Computed values

At the a mean-field microkinetic model on optB88-vdW//rev-vdW-DF2 (worse than guessing on published processes) level, thermal ALD of Rh on Rh(111) from Rh(acac)3, then chd (doses: 10 Pa for 2 s then 100 Pa for 10 s, with 5 s purges, acac: acetylacetonate, chd: 1,3-cyclohexadiene) (remark: this model missed its lab check; the model has no sink for the precursor's carbon, so any that stays limits growth; no growth of Rh, with solid C favoured; that may be false, as this functional puts deposition too far uphill) shows a net Rh deposition per ALD cycle at 200 °C of 0.042 atoms/nm², a net Rh deposition per ALD cycle at 300 °C of 0.00 atoms/nm² and a net Rh deposition per ALD cycle at 400 °C of 0.00 atoms/nm².